Computed values

crystal  space group  functional  remark  result
NiCo3(PO4)4  Pm  r2SCAN+U  -  bulk-to-shear modulus ratio 1.16; longitudinal wave speed c_L 6.01 km s⁻¹; transverse wave speed c_T 3.81 km s⁻¹; average elastic wave velocity v_m 4.19 km s⁻¹; Debye temp. 562 K; minimum lattice thermal conductivity 1.5 W/mK
Np2Cl8F  P-1  r2SCAN+rVV10  -  shear elastic modulus 7.0 GPa; modulus of elasticity 18.2 GPa; Poisson's ratio 0.30; ρ_calc 4.12 g/cm³; bulk modulus (K) 13.0 GPa; universal anisotropy index (5G_V/G_R + K_V/K_R − 6) 6.2
In2Mo2O7(SeO3)2·H2O  C2/c  r2SCAN  -  In-site V_zz -3.07 ×10²¹ V/m²; asymmetry parameter of the electric field gradient at In 0.17; absolute value of the nuclear quadrupole coupling constant of indium 57.4 MHz; maximum indium nuclear quadrupole resonance (NQR) frequency 9.54 MHz; Mo-site V_zz -11.9 ×10²¹ V/m²; asymmetry parameter of the electric field gradient at Mo 0.89
NiPd4Cu3  P4/mmm  r2SCAN  -  shear elastic modulus 50.4 GPa; modulus of elasticity 138 GPa; Poisson's ratio 0.37; ρ_calc 10.6 g/cm³; bulk modulus (K) 173 GPa; universal anisotropy index (5G_V/G_R + K_V/K_R − 6) 5.2
MgV2O2F6  P1  r2SCAN+U  -  m_e*[100] 1.2 m_e
PrSiAs3  Pna21  r2SCAN  -  heat of formation -0.75 eV atom⁻¹
CrMnRuSi  F-43m  r2SCAN  -  electronic density of states at the Fermi level N(E_F) 0.53 per eV per atom
RbTmS2  R-3m  r2SCAN+rVV10  4f levels left out  distance to the convex hull 0.0 meV per atom; ρ_calc 5.08 g/cm³
ScAlGe2  P4/mmm  r2SCAN  -  heat of formation -0.34 eV atom⁻¹
Ba2RhPt3Ga4  P-4m2  r2SCAN  -  reflectivity for light of wavelength 450 nm 49 %; reflectivity for light of wavelength 550 nm 56 %; reflectivity for light of wavelength 633 nm 61 %; reflectivity for light of wavelength 650 nm 62 %
monoclinic SiP2O7  P21/c  r2SCAN  -  mean net atomic charge of Si from Bader analysis 3.40 e; mean net atomic charge of P from Bader analysis 3.93 e; mean net atomic charge of O from Bader analysis -1.61 e
C6H16MgO8  P21/c  r2SCAN+rVV10  -  energy spacing of the two uppermost valence bands 0.00 eV